Computed values

| Formula | Space group | System | Method | Remark | Result |
|---|---|---|---|---|---|
| Zr3PbO | Cmcm | - | the RPA on formation and cohesion (on r²SCAN's orbitals) | - | cohesive energy in the random-phase approximation 5.90 eV atom⁻¹ |
| Ba₅Ag₂Au₂ | Cmce | - | r²SCAN | - | average volume per atom 37.2 A^3/atom |
| La₃NbO₇ | Cmcm | (101) facet | the study of adsorption in HSE06 (starting from r²SCAN's structures) | - | ΔE_ads(OH) at the HSE06 level 1.11 eV |
| Zn₂PN₃ | Cmc2₁ | - | r²SCAN+rVV10 | - | crystallographic density Dx 5.44 g/cm^3; ΔE vs. competing phases -207 meV atom⁻¹; cohesive energy 4.15 eV atom⁻¹ |
| La₂₃AuAl₇₂ | P6̄m2 | - | r²SCAN | - | average volume per atom 22.2 A^3/atom |
| Mg₂Zr₂Ag | I4/mmm | - | r²SCAN | - | K0 70 GPa |
| Sc₂TeS₂ | Immm | Cuᵢ center | the study of a defect (r²SCAN+rVV10, against HSE06's band edges) | - | formation energy of the defect with the Fermi level at mid-gap, under growth conditions that favour it 0.00 eV; formation energy of the interstitial with the Fermi level at midgap, referenced to the pure element 0.00 eV |
| Ta₆Mo₅Ni | Immm | - | r²SCAN | - | crystallographic density Dx 13.81 g/cm^3; ΔE vs. competing phases 36 meV atom⁻¹; cohesive energy 6.85 eV atom⁻¹; density of states at the Fermi energy 0.53 per eV per atom |
| GaSiTe | R3̄m | - | r²SCAN+rVV10 | - | shear modulus G 25 GPa; Young's modulus E 60 GPa |
| Mg₁₆Ga₇AlP₈N₃₂ | Cm | - | r²SCANh | - | formation enthalpy -1.02 eV atom⁻¹ |
| CaZn₁₀Al₂ | Fmmm | (111) facet | RPBE | relaxed again to a volume 9% larger than its try's | adsorption energy of atomic oxygen at the GGA-RPBE level -0.93 eV; E_ads of CO (RPBE) -0.33 eV; RPBE adsorption energy of O relative to that of CO -0.60 eV |
| ErBi₂O₄Cl | P4/mmm | - | HSE | 4f moments left out | net magnetization 0.00 μ_B/atom |
| GdO(NO₂) | Cmme | (110) facet, atoms: as cut | HSE06, as a correction to r²SCAN+rVV10 | - | HSE06 ionisation potential (IP) 6.30 eV; HSE06 electron affinity 2.59 eV |
| Hf₂CuGe₄ | Cmcm | (170) facet | r²SCAN | - | surface energy σ 1.44 J/m^2 |
| Bi₄Te₅S | Cm | - | HSE06+D3 | - | formation enthalpy -0.26 eV atom⁻¹ |
| Y₅Au₂Si₂ | Cmce | (201) facet | r²SCAN | - | E_vac − EF 3.43 eV |